HSE gives V_O near the a-La2O3/a-SiO2 interface (interface 1, depth 4.4 Å into a-SiO2, 2 silicon neighbors) (remark: one site in one model; includes a wider rearrangement of the stack; not converged with the cell's size; an unsure charge correction; this method missed its lab check) an ε_vert(+2→+1) − E_VBM(a-La2O3) of 4.63 eV, an E_rel (q: +2 → +1, after the vertical transition) of 2.53 eV, an ε_vert(+1→+2) − E_VBM(a-La2O3) of 0.20 eV, an E_rel (q: +1 → +2, after the vertical transition) of 1.90 eV and a configuration-coordinate difference ΔQ between the +2 and +1 charge states of 4.2 amu^½ Å.